splitting of chemisorbed TiHF3 into adsorbed TiF3 and a hydrogen adatom on Al-terminated Al3Ti(110) by harmonic transition-state theory on rev-vdW-DF2 (remark: this method missed its lab check on barriers) => log10 of the forward rate constant in s⁻¹ (200 °C) 5.0, log10 of the forward rate constant in s⁻¹ (300 °C) 6.5, log10 of the forward rate constant in s⁻¹ (400 °C) 7.6, log10 of the backward rate constant in s⁻¹ (300 °C, per site at unit coverages) 10.5
SiHF* → SiF* + H* on Mo(111) by harmonic transition-state theory on r²SCAN+rVV10//rev-vdW-DF2 (remark: the same calculation in rev-vdW-DF2 missed its lab check on barriers) => log10 of the forward rate constant in s⁻¹ (200 °C) 12.0, log10 of the forward rate constant in s⁻¹ (300 °C) 12.2, log10 of the forward rate constant in s⁻¹ (400 °C) 12.4, log10 of the backward rate constant in s⁻¹ (300 °C, per site at unit coverages) 8.6
NHN* → NH* + N* on Ir(111) by harmonic transition-state theory on optB88-vdW//rev-vdW-DF2 (remark: the same calculation in rev-vdW-DF2 missed its lab check on barriers) => log10 of the forward rate constant in s⁻¹ (200 °C) 0.3, log10 of the forward rate constant in s⁻¹ (300 °C) 2.6, log10 of the forward rate constant in s⁻¹ (400 °C) 4.1, log10 of the backward rate constant in s⁻¹ (300 °C, per site at unit coverages) -7.5
CH3OH* → CH2OH* + H* on ethylbenzene-precovered Ru(10-15) (1.8 molecules/nm²), 1.69 nm² cell, PhEt: ethylbenzene by harmonic transition-state theory on rev-vdW-DF2 (remark: this method missed its lab check on clean surfaces' barriers) => log10 of the forward rate constant in s⁻¹ (200 °C) 8.3, log10 of the forward rate constant in s⁻¹ (300 °C) 9.0, log10 of the forward rate constant in s⁻¹ (400 °C) 9.4, log10 of the backward rate constant in s⁻¹ (300 °C, per site at unit coverages) 5.1
Pt(CH3)* + O* -> Pt(CH2)* + OH* on Pt (111) by harmonic transition-state theory on RPBE//rev-vdW-DF2 => log10 of the forward rate constant in s⁻¹ (200 °C, per site at unit coverages) -5.1, log10 of the forward rate constant in s⁻¹ (300 °C, per site at unit coverages) -2.1, log10 of the forward rate constant in s⁻¹ (400 °C, per site at unit coverages) 0.0, log10 of the backward rate constant in s⁻¹ (300 °C, per site at unit coverages) 0.8
the reaction SiCl2CH3* → SiClCH3* + Cl* on Si-terminated IrSi(011) (axes b < a < c) by harmonic transition-state theory on rev-vdW-DF2 (remark: this method missed its lab check on barriers) => log10 of the forward rate constant in s⁻¹ (200 °C) 12.4, log10 of the forward rate constant in s⁻¹ (300 °C) 12.4, log10 of the forward rate constant in s⁻¹ (400 °C) 12.4, log10 of the backward rate constant in s⁻¹ (300 °C, per site at unit coverages) 7.3
reaction acac* → CH3CCHC(CH3)O* + O* on Al-terminated θ-CuAl2(001), acac: acetylacetonate by harmonic transition-state theory on optB88-vdW//rev-vdW-DF2 (remark: the same calculation in rev-vdW-DF2 missed its lab check on barriers; the surface itself rearranges) => log10 of the forward rate constant in s⁻¹ (200 °C) 12.2, log10 of the forward rate constant in s⁻¹ (300 °C) 12.4, log10 of the forward rate constant in s⁻¹ (400 °C) 12.6
surface reaction Ta(CH3)3Cl(ads) + AlH3Cl(ads) → TaH(CH3)3Cl(ads) + AlH2Cl(ads) on Al-terminated Al3Ta(110) by harmonic transition-state theory on optB88-vdW//rev-vdW-DF2 (remark: the same calculation in rev-vdW-DF2 missed its lab check on barriers) => log10 of the forward rate constant in s⁻¹ (200 °C, per site at unit coverages) 7.3, log10 of the forward rate constant in s⁻¹ (300 °C, per site at unit coverages) 8.4, log10 of the forward rate constant in s⁻¹ (400 °C, per site at unit coverages) 9.2, log10 of the backward rate constant in s⁻¹ (300 °C, per site at unit coverages) 8.0
CH3N(C)CHCN(CH)CH3* + O* -> CH3N(C)CHCN(C)CH3* + OH* on Co (0001) by harmonic transition-state theory on optB88-vdW//rev-vdW-DF2 (remark: the same calculation in rev-vdW-DF2 missed its lab check on barriers) => log10 of the forward rate constant in s⁻¹ (200 °C, per site at unit coverages) 2.3, log10 of the forward rate constant in s⁻¹ (300 °C, per site at unit coverages) 4.1, log10 of the forward rate constant in s⁻¹ (400 °C, per site at unit coverages) 5.4, log10 of the backward rate constant in s⁻¹ (300 °C, per site at unit coverages) 3.7
reaction Rh(hfac)(CO)2* + H* → Rh(CO)2* + Hhfac* on Rh(111), Hhfac: hexafluoroacetylacetone (enol), hfac: hexafluoroacetylacetonate by harmonic transition-state theory on RPBE//rev-vdW-DF2 (remark: the saddle is only one stage's, and another may be higher; DFT didn't follow the whole path) => log10 of the forward rate constant in s⁻¹ (200 °C, per site at unit coverages) 3.4, log10 of the forward rate constant in s⁻¹ (300 °C, per site at unit coverages) 5.3, log10 of the forward rate constant in s⁻¹ (400 °C, per site at unit coverages) 6.6, log10 of the backward rate constant in s⁻¹ (300 °C, per site at unit coverages) 7.7
the reaction RuO3(OH)* → RuO3* + OH* on Al-terminated RuAl(100) by harmonic transition-state theory on rev-vdW-DF2 (remark: this method missed its lab check on barriers) => log10 of the forward rate constant in s⁻¹ (200 °C) 9.7, log10 of the forward rate constant in s⁻¹ (300 °C) 10.3, log10 of the forward rate constant in s⁻¹ (400 °C) 10.7, log10 of the backward rate constant in s⁻¹ (300 °C, per site at unit coverages) 10.1
surface dissociation step CH3CH2CH2CH3* + * → CH3CH2CH2CH2* + H* on Al/Ir-terminated IrAl(110) by harmonic transition-state theory on RPBE//rev-vdW-DF2 (remark: the reactant is unbound in this method, so this means little) => log10 of the forward rate constant in s⁻¹ (200 °C) 3.9, log10 of the forward rate constant in s⁻¹ (300 °C) 5.3, log10 of the forward rate constant in s⁻¹ (400 °C) 6.3
reaction chain-C6* → 2 CCC* on Al/Ni-terminated NiAl(110), chain-C6: a chain of bare carbon atoms by harmonic transition-state theory on RPBE//rev-vdW-DF2 => log10 of the forward rate constant in s⁻¹ (200 °C) -6.0, log10 of the forward rate constant in s⁻¹ (300 °C) -2.9, log10 of the forward rate constant in s⁻¹ (400 °C) -0.7, log10 of the backward rate constant in s⁻¹ (300 °C, per site at unit coverages) 6.8
CH3NCH* -> CH3NC* + H* on RhSi(011) with the MnP structure, Si-terminated, in the b < a < c setting by harmonic transition-state theory on RPBE//rev-vdW-DF2 => log10 of the forward rate constant in s⁻¹ (200 °C) 0.9, log10 of the forward rate constant in s⁻¹ (300 °C) 3.1, log10 of the forward rate constant in s⁻¹ (400 °C) 4.6, log10 of the backward rate constant in s⁻¹ (300 °C, per site at unit coverages) 7.9
elementary step CH3C(CH2)NH2* → CH2C(CH2)NH2* + H* on the Ni-terminated (100) surface of δ-Ni2Si (axes b < a < c) by harmonic transition-state theory on r²SCAN+rVV10//rev-vdW-DF2 (remark: the same calculation in rev-vdW-DF2 missed its lab check on barriers) => log10 of the forward rate constant in s⁻¹ (200 °C) 4.6, log10 of the forward rate constant in s⁻¹ (300 °C) 6.2, log10 of the forward rate constant in s⁻¹ (400 °C) 7.3, log10 of the backward rate constant in s⁻¹ (300 °C, per site at unit coverages) 7.1, log10 of the reaction probability per collision from the gas (300 °C) 0.0
*SiHI3 → *SiI3 + *H on t-MoSi2(112) (tetragonal phase, Si-terminated) by harmonic transition-state theory on r²SCAN+rVV10//rev-vdW-DF2 (remark: the same calculation in rev-vdW-DF2 missed its lab check on barriers; a pose with a barely broken bond is lower; further bonds break past the saddle) => log10 of the forward rate constant in s⁻¹ (200 °C) 10.6, log10 of the forward rate constant in s⁻¹ (300 °C) 11.1, log10 of the forward rate constant in s⁻¹ (400 °C) 11.4